When the gas-phase reaction SnCpCl3 → SnCl3 + Cp is calculated with a collision-limit estimate on ωB97M-V//PBE0-D3(BJ) (remark: not checked against measurements), the maximum possible log10 k∞ at 200 °C, k∞ in s⁻¹ is -4.1, the maximum possible log10 k∞ at 300 °C, k∞ in s⁻¹ is 0.1 and the maximum possible log10 k∞ at 400 °C, k∞ in s⁻¹ is 3.0.
When the gas-phase reaction CoCl2(tmeda) + NH3 → CoCl(NH2)(tmeda) + HCl (tmeda: tetramethylethylenediamine) is calculated with r2SCAN-D4//PBE0-D3(BJ) (remark: not checked against measurements), the ΔH_rxn at 298 K is 130.5 kJ/mol.
We ran HSE06 ΔSCF on r2SCAN+rVV10 geometries on a C atom (in C3H9O3Si; bonded to 3 H and O; one of 3 alike) of the adsorbed product of the step O-H* + SiPh(OMe)3 → O-Si(OMe)3* + C6H6 on a-SiO2 functionalized with OH at 4.1 groups/nm² (coverage 0.69 per nm²) (remark: its lab check passed, but had no case like this; one small patch, and a learned potential made the glass; the surface is metastable, as it has a lower form; the product may have lower forms) and found that its C 1s binding energy (referenced to the vacuum level of the adsorbate-free surface, calibrated to one measured line) is 292.26 eV.
We ran RPBE on an O vacancy near the interface of SiO2 on Si(001) (5.9 Å into the amorphous SiO2 from interface 1, total charge 0, reaction: Si-Si + HF → Si-F + H-Si) (remark: one path at one site in one model; not checked against measurements) and found that its EIS − E(site⁰) − E(HF, gas) is 1.41 eV, its transition-state energy relative to the isolated neutral site and gas-phase HF is 2.01 eV and its EFS − E(site⁰) − E(HF, gas) is -0.32 eV.
We ran harmonic transition-state theory on r2SCAN+rVV10//rev-vdW-DF2 on RuCl2_ads → RuCl_ads + Cl_ads on aluminum-terminated RuAl(100) (remark: the same calculation in rev-vdW-DF2 missed its lab check on barriers) and found that its decadic logarithm of the forward rate coefficient in s⁻¹ at 200 °C is 7.6, its decadic logarithm of the forward rate coefficient in s⁻¹ at 300 °C is 8.5, its decadic logarithm of the forward rate coefficient in s⁻¹ at 400 °C is 9.1 and its log10(k_rev/s⁻¹) at 300 °C, per site at unit coverages is 4.9.
When Au solute in tetragonal dititanium nitride in P42/mnm, no. 136 (rich limits set by the pure elements or spontaneous vacancies, ignoring other compounds) is calculated with RPBE on r2SCAN geometries (remark: the same calculation in r2SCAN missed its lab check; this route is in doubt), the equilibrium activation energy Q for diffusion via Ti vacancies in the Ti-rich limit, measured from its lowest-energy site is 4.29 eV and the equilibrium activation energy for diffusion by the Ti vacancy mechanism, relative to its most stable site (N-rich limit) is 2.50 eV.
We ran PBEsol on atomic oxygen adsorbed on the (100) surface of cubic copper in Fm-3m, no. 225 (unreconstructed, with the step along [011], on the vicinal (9 -1 1) surface with terraces 11.4 Å wide, one O per 7.6 Å of step, with O at the step, bonded to 2 Cu of the step's edge and 2 Cu of the terrace) (remark: converged only to about 0.04 eV) and found that its work-function shift Δφ with respect to the clean surface is 0.06 eV.
We ran PBE0-D3(BJ) on gaseous GaMe2(vinyl) and found that its dipole moment μ is 0.03 D, its ε_HOMO is -7.50 eV, its calculated HOMO-LUMO energy gap is 6.37 eV, its ZPE is 296.4 kJ/mol, its standard entropy S° at 298 K is 389 J/(mol K) and its harmonic wavenumber of the most intense infrared absorption is 582 1/cm.
We ran r2SCAN+rVV10 on (Ga, Y)-codoped w-AlN with Ga on 4.17% and Y on 4.17% of cation sites (stress-free, one quasi-random Al44Ga2Y2N48 cell) and found that its cell volume per cation is 21.35 Å3, its lattice constant ratio (c/a) is 1.598 and its mean dimensionless internal parameter, u is 0.3824.
We ran ωB97M-V//ωB97X-D3(BJ) on the dissociative attachment process e + SiCl3(NiPr2) → Cl + SiCl2(NiPr2)⁻ in the gas phase (remark: not checked against measurements) and found that its 0 K thermochemical threshold energy is 2.42 eV.
We ran PW6B95-D3(BJ)//ωB97X-D3(BJ) on the gas-phase reaction MoCl5 + SiH3NHSiH3 → Mo(N(SiH3)2)Cl4 + HCl (second reactant: a molecular model of an imide bridge; surface modeled: silicon nitride) (remark: not checked against measurements) and found that its ΔrH(298 K) is -25.9 kJ/mol.
When the self-trapped-hole peroxide state (q = +2) in a-In-Ga-Zn-O with In:Ga:Zn = 1:3:2 (on atoms within a few Å of an O site at the top of the valence band, originally bonded to Ga at 1.82 Å, Zn at 1.91 Å, Zn at 2.07 Å) is calculated with DD-PBE0 (remark: a learned potential made the glass; not checked against measurements, and a related check on crystals missed; one site in one model), the (2+/0) thermodynamic transition level below the conduction band edge is 2.60 eV and the (2+/0) thermodynamic transition level above the valence band edge is 1.48 eV.
When the reaction Ni(iPr-dad)* → Ni(CH3CH(CH3)NCHCHNC(CH3)CH3)* + H* on Ni(111) (iPr-dad: 1,4-diisopropyl-1,4-diazabutadiene) is calculated with harmonic transition-state theory on r2SCAN+rVV10//rev-vdW-DF2 (remark: the same calculation in rev-vdW-DF2 missed its lab check on barriers), the decadic logarithm of the forward rate coefficient in s⁻¹ at 200 °C is 9.0, the decadic logarithm of the forward rate coefficient in s⁻¹ at 300 °C is 9.7, the decadic logarithm of the forward rate coefficient in s⁻¹ at 400 °C is 10.3 and the log10(k_rev/s⁻¹) at 300 °C, per site at unit coverages is 6.3.
We ran r2SCAN on As_P at the Ga-core Lomer edge dislocation in cubic gallium(III) phosphide in F-43m, no. 216 (Burgers vector 1/2⟨110⟩, line along ⟨110⟩, glide plane (001), core structure: 5/7 ring, one defect per 15.4 Å of line) (remark: the crystal between the cell's cores is strongly sheared) and found that its nearest-neighbour distance of As in the bulk, charge state 0 is 2.42 angstrom, its Löwdin charge of As in the bulk, charge state 0 is -0.06 e and its relaxation volume Ω_rel in the bulk for charge state 0 is 4.7 Å3.
When an N atom (in Cl3H2NTa; bonded to 2 H and Ta) of the adsorbed product of the step N-TaCl4* + NH3 → N-TaCl3(NH2)* + HCl (earlier: TaCl5 binds at N-H and loses Cl as HCl) on β-Si3N4(0001) with 6.0 NH2 and 6.0 NH per nm² (coverage 0.67 per nm²) is calculated with HSE06 ΔSCF on r2SCAN+rVV10 geometries (remark: its lab check passed, but had no case like this; the product may have lower forms), the N 1s binding energy (referenced to the vacuum level of the adsorbate-free surface, calibrated to one measured line) is 401.51 eV and the N 1s relative binding energy (substrate line set to zero) is 1.07 eV.
We ran HSE06 on r2SCAN+rVV10 geometries on tetragonal ZrO2 in P42/nmc with Y at 3.12% and Sc at 3.12% of the cation sites and O vacancies at 1.56% of the O sites for charge neutrality (stress-free, one quasi-random Zr30YScO63 cell) (remark: not checked against measurements) and found that its shift of the highest occupied level from its position in the polar Pca2_1 phase, using anion alignment is -0.13 eV and its conduction band edge relative to that of the polar Pca21 phase, with levels aligned at the anions is 0.55 eV.
We ran B2GP-PLYP-D3(BJ)//ωB97X-D3(BJ) on the gas-phase ion-pair formation e⁻ + WOF4(OMe2) → WOF4⁻ + Me2O⁺ + e⁻ (remark: not checked against measurements) and found that its 0 K thermochemical threshold energy is 8.51 eV.
When gaseous Nb(SH)⁻ (anion of: (sulfanyl)niobium) is calculated with ωB97M-V//ωB97X-D3(BJ) (remark: a ground state's spin is unsure), the spin multiplicity of the ground state is 4.
When solid Al2(C7H10F6NO2)2(Me)4 (C7H10F6NO2 has SMILES COCCNCC([O-])(C(F)(F)F)C(F)(F)F) (molecular crystal, space group P21/c, 2 formula units per primitive cell, hypothetical packing copied from the In analogue) is calculated with PBE0-D4//rev-vdW-DF2 (remark: the same calculation in rev-vdW-DF2 missed its lab check on differences between like compounds; melting and decomposition are ignored; this method overstates metal-organics' vapor pressures, on average over tenfold), the log10 of the vapor pressure in Pa at 0 °C is 2.6, the log10 of the vapor pressure in Pa at 25 °C is 3.9, the log10 of the vapor pressure in Pa at 50 °C is 5.0, the log10 of the vapor pressure in Pa at 100 °C is 6.8 and the temperature for a sublimation pressure of 1 Torr is 266 K.
When the ligand transfer F* + HCl → Cl* + HF, which hands Cl to a top Zn atom (originally bonded to 4 F and 1 O) on surface-fluorinated wurtzite ZnO(10-10), θ(F) = 11.9 nm⁻² (1.34 nm² cell) is calculated with ωB97M-V//r2SCAN+rVV10 (remark: not checked against measurements; includes a rearrangement after desorption; the surface is metastable, as it has a lower form), the desorption energy of the product molecule is -0.08 eV.
When the gas-phase ion-pair formation e⁻ + Ir(C5Me5)(CO)2 → Ir(C5Me5)(CO)⁻ + CO⁺ + e⁻ is calculated with ωB97M-V//ωB97X-D3(BJ) (remark: not checked against measurements), the 0 K thermochemical threshold energy is 15.69 eV.
When an O atom (bonded to 1 In, 1 Ga and 2 Zn; 3.05 Å from the defect) at an O vacancy holding one H (charge -1; as H on metal; the missing O was bonded to 1 In and 2 Zn; nearest metals Zn at 1.8 Å, In at 2.1 Å, Zn at 2.8 Å, Zn at 2.8 Å and Zn at 3.0 Å) in amorphous InGaZnO_x (In/Ga/Zn molar ratio 1/3/6) is calculated with r2SCAN (remark: not checked against measurements; a learned potential made the glass; it may ionize in a larger cell; metals trap two of the electrons, and in HSE06 such forms are almost never as stable as charge +1; without the cell's charged background, about 0.2 eV higher per unit of positive charge; with the core hole its sign may differ), the initial-state O 1s core-level shift (CLS) from the mean O binding energy in the defect-free film is -0.13 eV and the initial-state O 1s core-level binding energy shift relative to the same atom in the defect-free structure is -0.11 eV.
We ran r2SCAN+rVV10 on a slab model of the orthorhombic Pca21 HfO2 (101) surface (free-standing, 8 cation layers) (polar axis c, in-plane lattice relaxed, with areas as cut, bare, faces named by its polarization as cut) (remark: not checked against measurements; the film left that phase as it relaxed, and what it became depends on the search; the k-mesh can miss a band edge) and found that its ionization energy (IE) of the surface toward which the polarization points is 7.15 eV, its ionization potential of the negatively polarized surface is 7.16 eV, its depth of the conduction band minimum below the vacuum level of the positive polar face is 2.51 eV, its electron affinity (negative polarization face) is 2.51 eV and its calculated band gap (counting any surface states) is 4.64 eV.
We ran r2SCAN on one F atom captured by the O monovacancy in tetragonal iridium dioxide in P42/mnm, no. 136 (F next to 3 Ir and 1 O) (remark: not checked against measurements) and found that its binding energy Eb between the vacancy and the F interstitial (zero-point vibrations omitted, positive if binding is favourable) is 5.44 eV and its interstitial F–vacancy binding energy including zero-point energy (positive = attractive) is 5.45 eV.